DFT results

Formula & Symmetry & Case & Method & Remark & Result \\
\hline
amorphous HfO2 with 6.7 OH per nm² & - & reaction O-H* + Hf(NMe2)4 → O-Hf(NMe2)3* + HNMe2 (Hf(NMe2)4 = tetrakis(dimethylamido)hafnium), 1.19 nm² cell & rev-vdW-DF2//r²SCAN+rVV10 & not checked against measurements; one patch of a glass that a learned potential made & ΔE, separated reactants → adsorbed products -2.69 eV; ΔE_rxn (separated reactants → separated products) -1.76 eV; byproduct desorption energy, E_des 0.94 eV \\
hydroxylated α-Al2O3(0001), with 15.3 bridging OH per nm² & - & C atom (in C4H12NSi; bonded to 3 H and N; one of 2 alike) of the adsorbed product of the step O-H* + SiMe2(NMe2)2 → O-SiMe2(NMe2)* + HNMe2, coverage 0.73 per nm² & r²SCAN ΔSCF on r²SCAN+rVV10 geometries & not checked against measurements; the product may have lower forms & C 1s CLS (ref.: C bonded to 3 H and 1 N in BDMADMS gas) -0.84 eV; initial-state term of the carbon 1s core-level shift (CLS), taking carbon bonded to 3 H and N in an isolated (CH₃)₂Si[N(CH₃)₂]₂ molecule as zero -0.07 eV; screening contribution to ΔBE(C 1s) relative to C bonded to 3 H and N in gaseous (CH3)2Si[N(CH3)2]2 -0.77 eV \\
elementary reaction *Al(acac)Cl2 → *Al(acac)Cl + *Cl over Al/Sc-terminated Al3Sc(111) & - & acac: acetylacetonate & RPBE//rev-vdW-DF2 & - & activation energy (Ea) relative to the adsorbed reactant state 0.37 eV; ETS − E(gas-phase reactant) 0.47 eV \\
Al & No. 225 & uniaxial tension along [100] superimposed on a constant hydrostatic pressure of 4 GPa, other stress components relaxed, stress and strain relative to the hydrostatic state & DFT-r2SCAN & not checked against measurements; in r2SCAN an instability sets in before the peak & ideal tensile strength σ_ideal at the first Cauchy stress maximum 19.3 GPa; engineering tensile strain at peak stress 35 % \\
pristine copper (111) substrate & - & Br atom (bonded to 3 Cu of the surface) of reacted BrF3 (split into Br (on Cu) and 3 × F (on Cu)), coverage 1.14 × 10¹⁴ cm⁻² & r²SCAN+rVV10 & other products may be lower & minimum Br–Cu bond distance to the substrate 2.46 angstrom; length of the longest bond from bromine to surface copper 2.50 angstrom; z − z(top heavy atom of the adsorbate-free surface) 2.0 angstrom \\
the gas-phase reaction TaCl4(NHEt) → TaHCl4 + HN=CHMe & - & - & PBE0-D3(BJ) & - & transition-state imaginary wavenumber (magnitude) 230 1/cm; C-H distance of the breaking bond at the TS 1.905 angstrom; Ta-N distance of the breaking bond at the TS 2.226 angstrom; RTS(Ta-H) for bond formation 1.808 angstrom \\
InGaZnO4 & No. 10 & Zn on the Ga site next to Si incorporated on the Ga sublattice, ordered cations, ground-state configuration in each charge state & DFT-r2SCAN & not checked against measurements & Ω_rel at q = 0 -0.2 Å³; strain derivative of the formation energy in charge state 0 under tensile biaxial strain in the (001) plane 82 meV/%; ∂E_form/∂ε for [100] uniaxial loading with free lateral relaxation, tensile strain positive, charge 0 34 meV/% \\
wurtzite AlN & P63mc & P on Al's site, charge -1, spin 1/2, about Cs symmetry, nucleus: P with 2 N at 1.77 Å, part of the defect and with the most spin & DD-PBE0 on HSE06 geometries & this charge is never the stable one; the isotropic part lacks core polarization & isotropic ³¹P hyperfine coupling constant 483 MHz; dipolar ³¹P hyperfine coupling T (A∥ = A_iso + 2T) 224 MHz \\
Si(100)-(2×1), with one H on each dimer atom & - & band of the bend of SiH bonded to three Si (2 modes per cell) at the reacting site after the step Si-H* + HfI4 → Si-HfI3* + HI, 1.2 nm² cell & r²SCAN+rVV10 & not checked against measurements; this method's intensities are noisy on Si and Ge, and weak ones by twofold or more; the product may have lower forms & IIR per cell (E ⊥ surface) 0.2 km/mol \\
bare Ru(0001) & - & reaction HfCl4 → HfCl3* + Cl* at a full inhibitor layer of diethyl sulfide (bound by Et2S → C2H5S* + C2H5*; 2.5 per nm²), 1.57 nm² cell, gas at 10 Pa & transition-state theory on r²SCAN+rVV10 & not checked against measurements; the inhibitors move aside, over an unknown barrier; the product can fall back, so it assumes a further step that takes 1 s; with estimated vibrations & common logarithm of the net per-site reaction rate in s⁻¹ at 150 °C, competition from other reactions ignored -9.7; common logarithm of the net per-site reaction rate in s⁻¹ at 250 °C, competition from other reactions ignored -7.7; common logarithm of the net per-site reaction rate in s⁻¹ at 350 °C, competition from other reactions ignored -6.8 \\
beta-Si3N4 (0001) with 6.0 OH and 6.0 NH groups per nm² & - & reaction EtOH → OEt* + H* (by O-H scission, opening one of the surface's Si-N bonds; EtOH = ethanol), in-plane cell area 1.50 nm² & ωB97M-V//r²SCAN+rVV10 & r2SCAN+rVV10 missed its lab check on barriers; the slab has a lower form & energy barrier with respect to the adsorbed state 2.41 eV; TS energy relative to separated reactants 1.65 eV \\
the gas-phase dissociative ionization e⁻ + ZnCl(iPr-amd) → ZnCl⁺ + iPr-amd + 2 e⁻ & - & iPr-amd: N,N'-diisopropylacetamidinato & r²SCAN-D4//ωB97X-D3(BJ) & not checked against measurements & thermodynamic threshold (T = 0 K) 12.75 eV \\
Rh(111) with one Rh atom 2.2 Å below the surface replaced by P & - & - & RPBE on rescaled rev-vdW-DF2 geometries & the same calculation in rev-vdW-DF2 missed its lab check on pure metals & substitution energy E_sub with PH3 gas minus 3/2 H2 as the P reservoir and solid Rh as the Rh reservoir -0.22 eV; energy change on moving the impurity to this site from an equivalent site 4.3 Å below the surface -0.35 eV \\
equilibrium in water between reactants [Au(H2O)2]⁺ + C3H4N2 and products [Au(C3H4N2)(H2O)]⁺ + H2O & - & ligand, in any protonation state: imidazole & DLPNO-CCSD(T)/CBS//B3LYP-D4 plus ωB97M-V/SMD solvation with no outer waters & the same calculation in ωB97M-V/SMD missed its lab check; the method's mean absolute error on like measurements is 9.5 log units & decadic logarithm of the complexation constant at 25 °C 14.9 \\
adsorbed CH3CH(CH3)OH on the Si termination of C49-TiSi2(021) (indexed with a < c < b) & - & - & detailed balance with unit sticking on r²SCAN+rVV10//rev-vdW-DF2 & the same calculation in rev-vdW-DF2 missed its lab check on binding energies & log₁₀ of the desorption rate coefficient in s⁻¹ at 200 °C 9.5; log₁₀ of the desorption rate coefficient in s⁻¹ at 300 °C 10.7; log₁₀ of the desorption rate coefficient in s⁻¹ at 400 °C 11.5 \\
fcc Ni & - & vacancy & DFT-PBEsol & the same calculation in RPBE missed its lab check & isotropic elastic dipole (positive for lattice expansion) -5.4 eV \\